formula; space group; case; method; remark; result
Co₄AsSb₃; Pmm2, #25; -; DFT (LDA); -; electronic density of states near the Fermi level (within about 0.4 eV) 0.737 states/eV per atom
ScGeSb3Te7; P3m1; -; hybrid DFT (HSE06); -; "theoretical largest energy gap near the Fermi level 0.590 eV; theoretical energy separation between the highest filled and lowest empty states 0.590 eV"
ZrIrP; P-62m; (10-10) surface, 16.6 Å film; DFT (r2SCAN); -; surface energy 2.1 J/m2
Ag₇Cu₂; P1̄, #2; (100)-oriented surface, slab thickness = 19.2 Å; hybrid DFT (HSE06); doubtful: a label or description may not fit the structure that was computed; E_vac − EF 4.0 eV
MnS₂; P6₃mc, #186; 2D slab, layer count 4; rev-vdW-DF2; -; E_vac − EF 5.9 eV
NiCu2Al; Cm; -; DFT (r2SCAN); -; "lattice parameter a 4.545 Å; unit-cell edge length b 2.624 Å; lattice parameter c 8.153 Å"
Y₅AuSe₄; I4/m, #87; Y-site Zr (next to 2 Au and 4 Se), 1/20 substitution; vdW-DF2; -; substitutional energy 1.3 eV
Ag₄SiSe₄; Cm, #8; (010)-oriented surface, slab thickness = 13.2 Å; HISS; -; ionisation energy 6.3 eV
Sr₂ZnSb₂; Ibam, #72; -; hybrid DFT (HSE06); -; formation energy -1.0 eV per atom
MgNi₄Zn; F4̄3m, #216; Zn-site In, 1/4 substitution; DFT (PBEsol); -; substitutional energy -0.2 eV
RuCo6Rh2; Immm; -; TM; -; theoretical band gap Eg 0.0 eV
Hf₂Zr₄CN₅; Pmmm, #47; N-site As (site 1 of 3), 1/20 substitution; r2SCAN+D3(BJ); -; substitutional energy 4.8 eV